DFT results

r2SCAN+rVV10 run on zinc monoarsenide (001) with a trigonal lanthanum oxide (01-11) overlayer finished: work of separation = 0.700 J/m², shortest distance across = 1.95 Å, interface dipole = -1.35 eV
r2SCAN+rVV10 run on BaSiN2(010) with a monoclinic molybdenum dioxide (10-1) overlayer (remark: this method failed a lab check: work of separation) finished: work of separation = 0.912 J/m²
r2SCAN+rVV10 run on PdGa(100) with a TaNi3(010) overlayer, coincidence cell 2 finished: work of separation = 3.43 J/m², shortest distance across = 2.27 Å, contact potential = 0.170 eV
r2SCAN+rVV10 run on aluminum nitride (10-10) with a HgCdO2(100) overlayer finished: work of separation = 1.28 J/m², shortest distance across = 1.81 Å, interface dipole = 0.104 eV
r2SCAN+rVV10 run on tantalum oxynitride (100) with a strontium pyroborate (101) overlayer finished: work of separation = 0.445 J/m², shortest distance across = 2.57 Å, interface dipole = -1.49 eV
r2SCAN+rVV10 run on barium selenide (100) with a SrCaSn(101) overlayer finished: work of separation = 0.668 J/m², shortest distance across = 3.05 Å, interface dipole = 0.611 eV
r2SCAN+rVV10 run on tin dioxide (100) with a cesium dichloroiodide (10-11) overlayer finished: work of separation = 0.411 J/m², shortest distance across = 2.15 Å, interface dipole = 0.448 eV
r2SCAN+rVV10 run on gold(100) with a titanium carbide (100) overlayer finished: work of separation = 1.95 J/m², shortest distance across = 2.21 Å, contact potential = -0.493 eV
r2SCAN+rVV10 run on P4/mbm Hf3Si2(111) on F-43m YPtSb(110) (remark: this method failed a lab check: work of separation) finished: work of separation = 2.49 J/m²
r2SCAN+rVV10 run on molybdenum trioxide (100) with a copper indium sulfide (110) overlayer finished: work of separation = 0.450 J/m², shortest distance across = 2.00 Å, interface dipole = -1.37 eV
r2SCAN+rVV10 run on AgMg(110) on baddeleyite-structured zirconia(001) (remark: this method failed a lab check: a work of adhesion's change between two substrates) finished: work of separation = 1.34 J/m², work of adhesion (at most twice the metal's surface energy) = 1.34 J/m², contact angle = 76.8 degrees
r2SCAN+rVV10 run on P63mc MgTe(10-10) on R-3c Ga2O3(10-11) finished: work of separation = 1.32 J/m², shortest distance across = 1.98 Å, interface dipole = 0.378 eV
r2SCAN+rVV10 run on hexagonal molybdenum ditelluride (0001) with a KInTe2(110) overlayer finished: work of separation = 0.235 J/m², shortest distance across = 3.64 Å, interface dipole = -0.600 eV
r2SCAN+rVV10 run on rubidium hexachlorostannate (100) with a cadmium tin arsenide (110) overlayer finished: work of separation = 0.156 J/m², shortest distance across = 3.21 Å, interface dipole = 0.401 eV
r2SCAN+rVV10 run on magnesium germanide (111) with a FeNi(101) overlayer (remark: this method failed a lab check: work of separation) finished: work of separation = 1.92 J/m²
r2SCAN+rVV10 run on germanium monosulfide (100) with a c-BN(110) overlayer finished: work of separation = 0.379 J/m², shortest distance across = 3.30 Å, interface dipole = 0.0969 eV
r2SCAN+rVV10 run on copper(100) with a ZrMo2(100) overlayer finished: work of separation = 3.51 J/m², shortest distance across = 2.49 Å, contact potential = -0.636 eV
r2SCAN+rVV10 run on Cu2SnTe3(101) with a Nb3Pt(111) overlayer finished: work of separation = 2.93 J/m², shortest distance across = 2.65 Å, contact potential = -0.518 eV
r2SCAN+rVV10 run on fcc cobalt(110) with a tantalum ditelluride (20-1) overlayer finished: work of separation = 1.41 J/m², shortest distance across = 2.44 Å, contact potential = 0.204 eV
r2SCAN+rVV10 run on Gd2BiO2(001) with a SrPd5(0001) overlayer finished: work of separation = 3.34 J/m², shortest distance across = 2.68 Å, contact potential = 1.10 eV
r2SCAN+rVV10 run on Ir3Si(101) with a Zr2Ni(110) overlayer finished: work of separation = 5.70 J/m², shortest distance across = 2.67 Å, contact potential = -1.63 eV
r2SCAN+rVV10 run on lanthanum yttrium oxide (100) with a rhombohedral copper aluminum oxide (01-12) overlayer finished: work of separation = 1.65 J/m², shortest distance across = 1.83 Å, interface dipole = 0.927 eV
r2SCAN+rVV10 run on ceria(110) with a CoPt(100) overlayer (remark: this method failed a lab check: work of separation) finished: work of separation = 2.42 J/m²
r2SCAN+rVV10 run on strontium titanate (110) with a copper indium diselenide (110) overlayer finished: work of separation = 0.977 J/m², shortest distance across = 1.99 Å, interface dipole = 0.900 eV